Relaxed structures from a DFT study of B on Be's site next to F on O's site in BeO (P63mc)

They can include metastable forms, forms that only their symmetry keeps from distorting, and reference structures, such as a clean host or a free molecule. Many lattices were held, and may come from another functional. Learned potentials proposed many of the starting structures, and made any amorphous part.

A supercell with the defect (1 B, 51 Be, 1 F and 51 O atoms, charge -2), relaxed in r2SCAN:
104
Lattice="2.6907 -9.321 0 -9.4176 2.3303 0 0 -4.6605 -8.7411" pbc="T T T"
Be -2.87 -12.409 -8.694
Be -4.2 -10.849 -8.622
Be -6.938 -5.222 -8.545
B -7.468 -3.336 -8.173
O -6.735 -10.09 -7.085
O -1.359 -10.123 -7.094
O 1.321 -10.114 -7.076
O -5.368 -7.817 -7.079
O -2.682 -7.784 -7.09
O 0.001 -7.78 -7.067
O -4.028 -5.462 -7.073
O -1.341 -5.438 -7.08
O -2.677 -3.117 -7.073
O -4.047 -10.172 -7.047
O -5.321 -3.165 -6.997
O -6.701 -5.596 -6.924
O -8.14 -3.091 -6.899
Be -0.012 -10.893 -6.555
Be -4.03 -8.603 -6.627
Be -1.345 -8.57 -6.581
Be -6.73 -8.549 -6.567
Be -2.685 -6.221 -6.584
Be -1.335 -3.886 -6.56
Be -2.689 -10.919 -6.537
Be 1.328 -8.592 -6.503
Be -5.343 -6.292 -6.53
Be -0.042 -6.249 -6.521
Be -6.657 -4.027 -6.513
Be -3.999 -3.918 -6.534
Be -8.106 -1.529 -6.508
O -0.005 -10.882 -4.895
O -4.028 -8.563 -4.925
O -1.332 -8.568 -4.932
O 1.322 -8.563 -4.869
O -6.734 -8.543 -4.904
O -5.355 -6.233 -4.876
O -2.676 -6.2 -4.943
O -0.02 -6.234 -4.87
O -6.72 -3.902 -4.873
O -4.016 -3.895 -4.883
O -1.34 -3.881 -4.899
O -8.101 -1.556 -4.884
O -5.366 -1.576 -4.902
Be -2.657 -7.752 -4.456
Be -1.35 -10.106 -4.353
Be -5.383 -7.773 -4.382
Be -6.729 -5.454 -4.36
Be -4.017 -5.44 -4.357
Be -1.348 -5.431 -4.359
Be -8.079 -3.118 -4.357
Be -6.727 -0.819 -4.421
Be 1.339 -10.106 -4.343
Be -0.013 -7.782 -4.343
Be -5.37 -3.122 -4.342
Be -2.686 -3.109 -4.347
Be -0.007 -3.099 -4.345
O -2.628 -7.708 -2.869
O -6.758 -5.42 -2.754
O -6.742 -0.833 -2.827
O 1.346 -10.083 -2.716
O -5.359 -7.766 -2.744
O -0.006 -7.76 -2.707
O -4.012 -5.419 -2.745
O -1.339 -5.411 -2.722
O -8.086 -3.1 -2.714
O -5.39 -3.103 -2.714
O -2.675 -3.084 -2.721
O 0.002 -3.093 -2.716
O -4.048 -0.764 -2.709
Be -3.98 -8.552 -2.51
Be -1.355 -8.525 -2.156
Be 1.347 -8.532 -2.17
Be -5.387 -6.164 -2.184
Be -2.693 -6.196 -2.202
Be -0.008 -6.202 -2.17
Be -6.731 -3.874 -2.167
Be -1.345 -3.861 -2.162
Be -8.071 -1.535 -2.182
Be -2.689 -1.539 -2.153
Be -4.037 -3.874 -2.116
Be -5.403 -1.548 -2.127
Be 0.023 -1.529 -2.124
F -6.225 0.551 -1.102
O -5.474 -5.946 -0.682
O -2.67 -6.246 -0.582
O -4.027 -3.719 -0.568
O -0.073 -1.565 -0.556
O -1.308 -8.532 -0.511
O 1.336 -8.508 -0.532
O -0.01 -6.192 -0.529
O -1.353 -3.885 -0.528
O -6.777 -3.808 -0.531
O -8.091 -1.512 -0.53
O -5.401 -1.532 -0.491
O -2.681 -1.509 -0.523
Be -0.012 -7.762 0
Be -6.728 -5.381 -0.034
Be -1.39 -5.438 -0.018
Be 1.331 -5.389 -0.002
Be -5.358 -3.081 -0.025
Be -2.719 -3.096 -0.027
Be 0.004 -3.038 -0.007
Be -4.058 -0.768 -0.008
Be -1.308 -0.756 -0.017

A supercell with the defect (1 B, 51 Be, 1 F and 51 O atoms, charge -2), relaxed in HSE06:
104
Lattice="2.6907 -9.321 0 -9.4176 2.3303 0 0 -4.6605 -8.7411" pbc="T T T"
Be -2.873 -12.409 -8.694
Be -4.196 -10.847 -8.618
Be -6.933 -5.232 -8.54
B -7.467 -3.335 -8.164
O -6.735 -10.091 -7.085
O -1.359 -10.124 -7.094
O 1.321 -10.115 -7.076
O -5.367 -7.816 -7.079
O -2.682 -7.784 -7.09
O 0.002 -7.781 -7.066
O -4.028 -5.462 -7.073
O -1.341 -5.438 -7.081
O -2.677 -3.118 -7.074
O -4.046 -10.172 -7.046
O -5.322 -3.166 -6.997
O -6.701 -5.599 -6.922
O -8.138 -3.092 -6.9
Be -0.012 -10.893 -6.555
Be -4.029 -8.602 -6.625
Be -1.345 -8.57 -6.581
Be -6.731 -8.549 -6.566
Be -2.684 -6.221 -6.584
Be -1.335 -3.887 -6.56
Be -2.689 -10.921 -6.538
Be 1.327 -8.593 -6.502
Be -5.342 -6.292 -6.527
Be -0.042 -6.25 -6.52
Be -6.655 -4.029 -6.512
Be -3.998 -3.918 -6.534
Be -8.105 -1.529 -6.508
O -0.005 -10.882 -4.896
O -4.028 -8.563 -4.926
O -1.332 -8.569 -4.933
O 1.322 -8.564 -4.869
O -6.735 -8.544 -4.905
O -5.354 -6.233 -4.876
O -2.676 -6.201 -4.943
O -0.019 -6.234 -4.87
O -6.72 -3.903 -4.872
O -4.016 -3.895 -4.883
O -1.34 -3.882 -4.9
O -8.1 -1.557 -4.884
O -5.366 -1.576 -4.902
Be -2.657 -7.752 -4.457
Be -1.35 -10.107 -4.353
Be -5.383 -7.774 -4.382
Be -6.729 -5.455 -4.361
Be -4.016 -5.441 -4.358
Be -1.348 -5.431 -4.359
Be -8.079 -3.119 -4.356
Be -6.726 -0.819 -4.422
Be 1.339 -10.107 -4.343
Be -0.013 -7.782 -4.343
Be -5.37 -3.122 -4.343
Be -2.686 -3.109 -4.348
Be -0.007 -3.099 -4.346
O -2.627 -7.708 -2.87
O -6.757 -5.42 -2.753
O -6.741 -0.831 -2.827
O 1.346 -10.083 -2.716
O -5.36 -7.765 -2.747
O -0.005 -7.76 -2.707
O -4.012 -5.418 -2.746
O -1.338 -5.411 -2.722
O -8.086 -3.1 -2.714
O -5.391 -3.101 -2.714
O -2.674 -3.084 -2.721
O 0.002 -3.094 -2.717
O -4.048 -0.764 -2.709
Be -3.979 -8.55 -2.512
Be -1.355 -8.526 -2.156
Be 1.347 -8.533 -2.17
Be -5.387 -6.163 -2.186
Be -2.692 -6.196 -2.202
Be -0.007 -6.202 -2.17
Be -6.73 -3.874 -2.167
Be -1.345 -3.861 -2.162
Be -8.071 -1.535 -2.182
Be -2.69 -1.539 -2.154
Be -4.037 -3.87 -2.12
Be -5.403 -1.546 -2.128
Be 0.022 -1.53 -2.126
F -6.234 0.564 -1.102
O -5.473 -5.947 -0.681
O -2.671 -6.247 -0.581
O -4.029 -3.712 -0.571
O -0.074 -1.567 -0.557
O -1.31 -8.533 -0.512
O 1.336 -8.508 -0.533
O -0.011 -6.193 -0.529
O -1.354 -3.885 -0.528
O -6.776 -3.808 -0.531
O -8.091 -1.513 -0.528
O -5.406 -1.526 -0.49
O -2.682 -1.508 -0.523
Be -0.011 -7.762 0
Be -6.727 -5.38 -0.035
Be -1.389 -5.439 -0.018
Be 1.33 -5.391 -0.002
Be -5.36 -3.078 -0.025
Be -2.718 -3.093 -0.028
Be 0.003 -3.04 -0.007
Be -4.058 -0.766 -0.008
Be -1.309 -0.757 -0.018

A supercell with the defect (1 B, 51 Be, 1 F and 51 O atoms, charge -2), relaxed in PBEsol:
104
Lattice="2.6907 -9.321 0 -9.4176 2.3303 0 0 -4.6605 -8.7411" pbc="T T T"
Be -2.9 -12.419 -8.683
Be -0.016 -12.42 -8.737
Be 1.326 -10.051 -8.74
Be 0.024 -7.695 -8.737
Be -4.205 -10.845 -8.623
Be -6.912 -5.248 -8.553
B -7.515 -3.35 -8.205
O -4.049 -10.176 -7.052
O -6.738 -10.091 -7.088
O -1.36 -10.124 -7.094
O 1.318 -10.117 -7.076
O -5.368 -7.819 -7.079
O -2.681 -7.785 -7.087
O 0.002 -7.783 -7.064
O -4.028 -5.463 -7.075
O -1.341 -5.438 -7.079
O -2.679 -3.118 -7.072
O -5.324 -3.163 -7.003
O -6.703 -5.605 -6.926
O -8.151 -3.1 -6.9
Be -0.015 -10.894 -6.552
Be -4.029 -8.606 -6.628
Be -1.344 -8.573 -6.579
Be -6.733 -8.549 -6.565
Be -2.684 -6.222 -6.584
Be -6.676 -4.019 -6.55
Be -1.336 -3.886 -6.555
Be -2.691 -10.923 -6.543
Be 1.326 -8.594 -6.502
Be -5.34 -6.292 -6.528
Be -0.048 -6.254 -6.51
Be -4.002 -3.918 -6.535
Be -8.11 -1.535 -6.514
O -0.004 -10.882 -4.893
O -4.028 -8.564 -4.929
O -1.331 -8.572 -4.932
O 1.321 -8.565 -4.867
O -6.735 -8.543 -4.905
O -5.353 -6.231 -4.879
O -2.675 -6.199 -4.944
O -0.023 -6.237 -4.865
O -6.723 -3.9 -4.883
O -4.017 -3.894 -4.885
O -1.34 -3.881 -4.897
O -8.104 -1.558 -4.886
O -5.365 -1.577 -4.905
Be -2.656 -7.752 -4.461
Be -1.351 -10.109 -4.35
Be -5.383 -7.773 -4.387
Be -6.73 -5.45 -4.372
Be -4.016 -5.439 -4.361
Be -1.349 -5.43 -4.354
Be -8.077 -3.122 -4.359
Be -6.727 -0.823 -4.429
Be 1.341 -10.108 -4.339
Be -0.014 -7.785 -4.339
Be -5.374 -3.124 -4.349
Be -2.687 -3.109 -4.346
Be -0.007 -3.098 -4.343
O -2.624 -7.705 -2.871
O -5.357 -7.759 -2.75
O -6.759 -5.418 -2.76
O -6.74 -0.836 -2.832
O 1.354 -10.086 -2.706
O -0.006 -7.762 -2.703
O -4.01 -5.416 -2.749
O -1.338 -5.407 -2.717
O -8.086 -3.101 -2.715
O -5.389 -3.103 -2.714
O -2.674 -3.084 -2.717
O 0.005 -3.085 -2.709
O -4.046 -0.767 -2.704
Be -3.977 -8.551 -2.525
Be -1.358 -8.526 -2.15
Be 1.349 -8.531 -2.168
Be -5.387 -6.158 -2.196
Be -2.693 -6.196 -2.198
Be -0.008 -6.203 -2.168
Be -6.73 -3.876 -2.168
Be -1.341 -3.857 -2.158
Be -8.069 -1.539 -2.182
Be -2.686 -1.539 -2.15
Be -4.036 -3.873 -2.118
Be -5.404 -1.549 -2.128
Be 0.038 -1.521 -2.122
F -6.233 0.55 -1.108
O -5.477 -5.929 -0.691
O -2.676 -6.245 -0.578
O -4.024 -3.719 -0.562
O -1.313 -8.535 -0.509
O 1.335 -8.504 -0.529
O -0.014 -6.192 -0.527
O -1.341 -3.872 -0.522
O -6.779 -3.804 -0.528
O -8.087 -1.518 -0.532
O -5.411 -1.527 -0.483
O -2.665 -1.508 -0.518
O -0.013 -1.534 -0.531
Be -6.733 -5.373 -0.03
Be -1.391 -5.437 -0.017
Be -5.362 -3.084 -0.019
Be -2.71 -3.091 -0.021
Be -4.054 -0.766 -0.005
Be -1.294 -0.745 -0.008

A supercell with the defect (1 B, 51 Be, 1 F and 51 O atoms, charge -2), relaxed in RPBE:
104
Lattice="2.6907 -9.321 0 -9.4176 2.3303 0 0 -4.6605 -8.7411" pbc="T T T"
Be -2.898 -12.413 -8.678
Be -0.017 -12.42 -8.739
Be 0.02 -7.693 -8.74
Be -4.201 -10.849 -8.618
Be -6.926 -5.226 -8.549
B -7.498 -3.342 -8.193
O -4.047 -10.171 -7.052
O -6.738 -10.089 -7.088
O -1.359 -10.123 -7.095
O 1.319 -10.115 -7.077
O -5.367 -7.819 -7.08
O -2.68 -7.784 -7.088
O 0.002 -7.781 -7.065
O -4.028 -5.463 -7.076
O -1.342 -5.437 -7.08
O -2.679 -3.118 -7.073
O -5.321 -3.162 -7
O -6.701 -5.602 -6.929
O -8.153 -3.09 -6.899
Be -0.014 -10.893 -6.553
Be -4.028 -8.603 -6.628
Be -1.343 -8.572 -6.581
Be -6.733 -8.547 -6.567
Be -2.684 -6.222 -6.585
Be -1.336 -3.885 -6.557
Be -2.69 -10.92 -6.543
Be 1.326 -8.592 -6.504
Be -5.34 -6.292 -6.531
Be -0.048 -6.252 -6.513
Be -6.673 -4.019 -6.548
Be -3.999 -3.919 -6.535
Be -8.109 -1.528 -6.513
O -0.004 -10.882 -4.894
O -4.027 -8.563 -4.928
O -1.331 -8.571 -4.932
O 1.322 -8.564 -4.868
O -6.735 -8.543 -4.906
O -5.354 -6.231 -4.88
O -2.676 -6.199 -4.943
O -0.023 -6.236 -4.866
O -6.723 -3.899 -4.883
O -4.016 -3.895 -4.884
O -1.34 -3.881 -4.898
O -8.104 -1.556 -4.886
O -5.364 -1.577 -4.905
Be -2.656 -7.752 -4.46
Be -1.35 -10.109 -4.351
Be -5.383 -7.772 -4.387
Be -6.729 -5.451 -4.371
Be -4.016 -5.44 -4.359
Be -1.349 -5.43 -4.355
Be -8.078 -3.12 -4.36
Be -6.726 -0.822 -4.429
Be 1.34 -10.107 -4.341
Be -0.014 -7.784 -4.34
Be -5.373 -3.125 -4.349
Be -2.687 -3.11 -4.346
Be -0.007 -3.097 -4.344
O -2.625 -7.708 -2.868
O -6.758 -5.42 -2.758
O -6.739 -0.839 -2.833
O 1.352 -10.086 -2.708
O -5.359 -7.762 -2.75
O -0.006 -7.762 -2.703
O -4.012 -5.419 -2.746
O -1.338 -5.408 -2.717
O -8.086 -3.101 -2.714
O -5.387 -3.105 -2.714
O -2.675 -3.085 -2.717
O 0.005 -3.087 -2.71
O -4.046 -0.767 -2.705
Be -3.98 -8.554 -2.528
Be -1.358 -8.527 -2.15
Be 1.348 -8.532 -2.168
Be -5.387 -6.164 -2.193
Be -2.693 -6.197 -2.198
Be -0.007 -6.203 -2.168
Be -6.729 -3.876 -2.168
Be -1.342 -3.857 -2.158
Be -8.068 -1.538 -2.182
Be -2.687 -1.54 -2.151
Be -4.036 -3.877 -2.116
Be -5.402 -1.551 -2.128
Be 0.035 -1.523 -2.123
F -6.253 0.55 -1.101
O -5.479 -5.951 -0.684
O -2.674 -6.242 -0.578
O -4.024 -3.734 -0.559
O -1.318 -8.533 -0.508
O 1.333 -8.506 -0.53
O -0.012 -6.191 -0.527
O -1.342 -3.874 -0.523
O -6.776 -3.808 -0.529
O -8.085 -1.514 -0.532
O -5.405 -1.531 -0.487
O -2.669 -1.51 -0.519
O -0.021 -1.537 -0.536
Be -6.733 -5.378 -0.031
Be -1.39 -5.436 -0.017
Be 1.329 -5.389 0
Be -5.359 -3.085 -0.021
Be -2.712 -3.095 -0.023
Be -4.056 -0.767 -0.007
Be -1.296 -0.749 -0.011
